Calculated properties

Mn2(BO3)F in Pnma; r²SCAN+U and HSE06; strongest infrared line: 1202 cm-1; strongest infrared line's intensity: 1441 km/mol; total infrared intensity: 4600 km/mol; highest polar longitudinal frequency: 1390 cm-1